Compound; Symmetry; System; Functional; Net moment [μB/atom]
L10 MnNi; No. 123; -; BEEF-vdW; 2.15
CaZnGa3; -; slab model of the (100) surface, approximately 8 Å thick, with Eu on the outermost Ca sites; DFT (PBEsol); 0.71
Fe13Co2Ir; P4/mmm; -; DFT (PBEsol); 2.21
YCuP; -; (11-20) film, about 8 Å thick (on the ordered crystal's own axes), with Co for the outermost Cu; DFT (PBEsol); 0.02
V4CoRu3; No. 229; -; HSEsol; 0.56
MnFePt6Ni; No. 42; -; DFT (r2SCAN); 1.11
Rh4CoNi5; No. 12; -; DFT (PBEsol); 0.57
Rh2CoSb; I4/mmm; (100) surface, 5.9 Å film; DFT (PBEsol); 0.48